DFT results

Q: What does r2SCAN+rVV10 give for CsNaHg2I6 (#148)?
A: The principal component of the electric field gradient at the mercury site is 51.4 ×10²¹ V/m², the asymmetry parameter η of the Hg EFG tensor is 0.00, the abs(CQ) for Hg is 481 MHz and the highest zero-field quadrupole resonance frequency of the Hg nuclei is 241 MHz.

Q: What does r2SCAN+rVV10 give for BiPt2Te2 (P63/mmc)?
A: The principal component of the electric field gradient at the platinum site is 7.26 ×10²¹ V/m² and the asymmetry parameter η of the Pt EFG tensor is 0.00.

Task: estimate the r2SCAN+rVV10 result for TlAgHg2Cl6 (#15).
Answer: principal component of the electric field gradient at the mercury site -44.9 ×10²¹ V/m² and asymmetry parameter η of the Hg EFG tensor 0.15

Task: estimate the r2SCAN result for Ba4CaAg (#123).
Answer: principal component of the electric field gradient at the calcium site -0.95 ×10²¹ V/m², asymmetry parameter η of the Ca EFG tensor 0.00, abs(CQ) for Ca 0.939 MHz, highest zero-field quadrupole resonance frequency of the Ca nuclei 0.201 MHz, principal component of the electric field gradient at the silver site 1.17 ×10²¹ V/m² and asymmetry parameter η of the Ag EFG tensor 0.00

Task: estimate the r2SCAN+rVV10 result for Au2O(TeO3)2 (Pba2).
Answer: principal component of the electric field gradient at the gold site -5.57 ×10²¹ V/m², asymmetry parameter η of the Au EFG tensor 0.54, abs(CQ) for Au 73.6 MHz and highest zero-field quadrupole resonance frequency of the Au nuclei 38.6 MHz

Q: What does r2SCAN give for Sr3PtAl3Ge2 (#189)?
A: The principal component of the electric field gradient at the platinum site is -6.54 ×10²¹ V/m² and the asymmetry parameter η of the Pt EFG tensor is 0.00.

Q: What does r2SCAN give for Hf4AuGeN2 (#187)?
A: The principal component of the electric field gradient at the gold site is -50.2 ×10²¹ V/m², the asymmetry parameter η of the Au EFG tensor is 0.00, the abs(CQ) for Au is 665 MHz and the highest zero-field quadrupole resonance frequency of the Au nuclei is 332 MHz.

Q: What does r2SCAN+U+rVV10 give for Cu2HgI5 (P1)?
A: The principal component of the electric field gradient at the mercury site is -27.6 ×10²¹ V/m², the asymmetry parameter η of the Hg EFG tensor is 0.94, the abs(CQ) for Hg is 258 MHz and the highest zero-field quadrupole resonance frequency of the Hg nuclei is 147 MHz.

Q: What does r2SCAN give for Sc2PtAuGa4 (#38)?
A: The principal component of the electric field gradient at the platinum site is 11.7 ×10²¹ V/m², the asymmetry parameter η of the Pt EFG tensor is 0.09, the principal component of the electric field gradient at the gold site is 11.7 ×10²¹ V/m², the asymmetry parameter η of the Au EFG tensor is 0.37, the abs(CQ) for Au is 154 MHz and the highest zero-field quadrupole resonance frequency of the Au nuclei is 78.9 MHz.

Task: estimate the r2SCAN+rVV10 result for Ag3OsBr6Cl2 (#12).
Answer: principal component of the electric field gradient at the osmium site -8.83 ×10²¹ V/m², asymmetry parameter η of the Os EFG tensor 0.63, abs(CQ) for Os 184 MHz and highest zero-field quadrupole resonance frequency of the Os nuclei 97.7 MHz

Q: What does r2SCAN give for ScHf2Ir9 (#123)?
A: The principal component of the electric field gradient at the hafnium site is -0.60 ×10²¹ V/m².

Q: What does r2SCAN give for BaIr2PdGa4 (#166)?
A: The principal component of the electric field gradient at the iridium site is 2.02 ×10²¹ V/m² and the asymmetry parameter η of the Ir EFG tensor is 0.00.

Task: estimate the r2SCAN result for Ti2Ta2Ir (#139).
Answer: principal component of the electric field gradient at the iridium site -23.9 ×10²¹ V/m², asymmetry parameter η of the Ir EFG tensor 0.00, abs(CQ) for Ir 471 MHz and highest zero-field quadrupole resonance frequency of the Ir nuclei 236 MHz

Task: estimate the r2SCAN result for PtCu15Zn4 (#123).
Answer: principal component of the electric field gradient at the platinum site 1.27 ×10²¹ V/m² and asymmetry parameter η of the Pt EFG tensor 0.00

Q: What does r2SCAN give for La6AuIn2 (#189)?
A: The principal component of the electric field gradient at the gold site is 31.4 ×10²¹ V/m², the asymmetry parameter η of the Au EFG tensor is 0.07, the abs(CQ) for Au is 415 MHz and the highest zero-field quadrupole resonance frequency of the Au nuclei is 208 MHz.

Q: What does r2SCAN+rVV10 give for Cs6AuH2Br3 (#12)?
A: The principal component of the electric field gradient at the gold site is 2.12 ×10²¹ V/m², the asymmetry parameter η of the Au EFG tensor is 0.80, the abs(CQ) for Au is 28.1 MHz and the highest zero-field quadrupole resonance frequency of the Au nuclei is 15.5 MHz.